DFT results

PBEsol ΔSCF on r2SCAN+rVV10 geometries run on low-cristobalite SiO2 (101) facet terminated by single silanols at 4.9/nm², C atom (in C5H7CuO2; bonded to H and 2 C) of the adsorbed product of the step O-H* + Cu(acac)2 → O-Cu(acac)* + Hacac, surface concentration Γ = 0.61 nm⁻² (remark: its lab check passed, but had no case like this; the product may have lower forms) finished: C 1s core-level binding energy (CLBE, from the surface's pre-adsorption vacuum level, aligned to one measured peak) = 290.27 eV
optB88-vdW//rev-vdW-DF2 run on formation of HF* and Al* from AlF* and H* on the Al-terminated NiAl (100) facet (remark: the same calculation in rev-vdW-DF2 missed its lab check; freeing the products takes more than this barrier; a much lower path may exist; probably too high; only an estimate, as no saddle converged; a reactant or product has no intact minimum) finished: energy barrier measured from the isolated adsorbed reactants = 2.25 eV
PBEsol ΔSCF on r2SCAN+rVV10 geometries run on fluorinated monoclinic HfO2(001), with 7.6 bridging F per nm², Hf atom (bonded to 3 N and 5 C, and to O and F of the surface) of intact adsorbed HfCp(NMe2)3, coverage 0.95 per nm² (remark: its lab check passed, but had no case like this; one of several forms of this termination; the surface is metastable, as it has a lower form; its calibration, in a metal, may not carry over; less sure for a transition metal in a compound) finished: Hf 4f7/2 core-level binding energy (CLBE, from the surface's pre-adsorption vacuum level, aligned to one measured peak) = 21.71 eV
HSE06 on r2SCAN geometries run on GaAs in F-43m, C on As's site at the As core of the Frank partial of vacancy type, Burgers vector 1/3⟨111⟩, line along ⟨110⟩, fault plane (111), lowest core structure found, one defect per 16.0 Å of line (remark: the same calculation in r2SCAN missed its lab check in Si; includes the potential of a charged line, which depends on the cell) finished: Eb to the dislocation (q = -1, Eb > 0 attractive) = 0.55 eV
r²SCAN run on amorphous oxide with a metal composition of In:Ga:Zn = 3:2:1, O atom (bonded to 2 In and 1 Ga at 1.85 to 2.19 Å), defect-free quenched configuration #5 (remark: such values missed their lab check; a learned potential made the glass) finished: ¹⁷O quadrupolar coupling constant C_Q = 2.75 MHz, asymmetry ηQ of the quadrupole coupling tensor = 0.75
r²SCAN run on a-InGaO (In:Ga = 2:1), O atom (bonded to 2 In and 2 Ga; 2.90 Å from the defect) at an O vacancy holding one H (charge -1; as H on metal; the missing O was bonded to 1 In and 2 Ga; nearest metals Ga at 1.7 Å, Ga at 1.9 Å, In at 1.9 Å, In at 3.2 Å and In at 3.3 Å) (remark: not checked against measurements; a learned potential made the glass; it may ionize in a larger cell; metals trap two of the electrons, and in HSE06 such forms are almost never as stable as charge +1; without the cell's charged background, about 0.2 eV higher per unit of positive charge; with the core hole its sign may differ) finished: O 1s BE shift (initial state only) vs. mean O BE of the defect-free film = 0.01 eV, initial-state O 1s core-level binding energy shift relative to the same atom in the defect-free structure = 0.17 eV
transition-state theory on PBEsol run on single Co adatom on one layer of pseudomorphic Ru on Mo(110) (remark: not checked against measurements; the adatom is partly embedded, or the surface buckles under it; probably depends on the cell's size; the added element's arrangement is assumed; the prefactor is assumed, and may be tenfold off) finished: single-path hopping rate in the most favorable direction at 25 °C = 220000 s⁻¹, single-path hopping rate in the most favorable direction at 100 °C = 8.6e+06 s⁻¹, single-path hopping rate in the most favorable direction at 250 °C = 6.2e+08 s⁻¹, single-path hopping rate in the most favorable direction at 400 °C = 7e+09 s⁻¹
PBEsol on HSE06 geometries run on beta-Si3N4 in P63/m, #176, niobium replacing silicon (Nb_Si), charge -1, spin 1, about Cs symmetry, nucleus: Si with 4 N at 1.69 to 1.75 Å, 3.34 Å from the atom with the most spin, mean of 2 alike (remark: the isotropic part lacks core polarization) finished: isotropic hyperfine constant a(²⁹Si) = -22.6 MHz, anisotropic part b of the silicon-29 hyperfine interaction (where A∥ = a + 2b) = -0.74 MHz
HSE06 run on GaN, germanium–vacancy defect pair (Ge_Ga–Vac_Ga), total magnetic moment 2 μB for q = 0 and 1 μB for q = -1 (remark: such values missed their lab check) finished: E_rel (q = 0, from the q = -1 geometry) = 0.51 eV, S (q = 0, from the q = -1 geometry) = 12, effective vibrational quantum ħΩ at charge 0 along the generalized coordinate Q between charge states 0 and -1 = 36 meV, E_rel (q = -1, from the q = 0 geometry) = 0.60 eV, S (q = -1, from the q = 0 geometry) = 13, effective vibrational quantum ħΩ at charge -1 along the generalized coordinate Q between charge states 0 and -1 = 39 meV
optB86b-vdW run on antiparallel bilayer of MoGe2N4 sliding from AbBcBbA BaAcAaB to AbBcBbA CbBaBbC stacking, stacking written from the bottom layer up, anion sites capitalized (remark: not checked against measurements) finished: lattice constant (fixed at the monolayer value) = 3.007 Å, peak interlayer shear stress (out of AbBcBbA BaAcAaB stacking) = 1114 MPa
PBEsol ΔSCF on HSE06 geometries run on Al2O3 on Al0.25Ga0.75N(0001), Ga atom (bonded to 1 O at 1.85 Å and 2 N at 1.89 Å; 2.3 Å from the defect's centre; 0.8 Å into the Al0.25Ga0.75N from the interface at the Ga face (0001) of Al0.25Ga0.75N) at an N vacancy with added F (charge +2; 1.4 Å into the Al0.25Ga0.75N from the interface at the Ga face (0001) of Al0.25Ga0.75N) in a stack (remark: atoms' shifts narrowly missed their lab check; one small model of the interface; the glass has partly ordered) finished: Ga 2p CLS vs. the mean BE in the defect-free Al0.25Ga0.75N interior = 2.01 eV, initial-state contribution to the Ga 2p core-level shift relative to the mean line position inside defect-free Al0.25Ga0.75N = 1.73 eV, Ga 2p core-level shift due to final-state screening, measured from the interior average of the Al0.25Ga0.75N with the defect absent = 0.28 eV
r2SCAN ΔSCF on r2SCAN+rVV10 geometries run on Ru(0001) surface with a monolayer of hydrogen adsorbed at fcc hollow sites, C atom (in C10H31N5Ta, which has no bond to the surface; bonded to 3 H and N; one of 10 alike) of reacted Ta(NMe2)5 (turned into C10H31N5Ta (with H from the slab, with no bond to the surface)), surface concentration Γ = 0.99 nm⁻² (remark: not checked against measurements; other products may be lower; the hole is probably overscreened in this small cell; a charge-transfer final state, so the main line may lie higher) finished: C 1s XPS chemical shift vs. C bonded to 3 H and N in gas-phase Ta[N(CH3)2]5 (adsorbate-free surface work function added) = 1.01 eV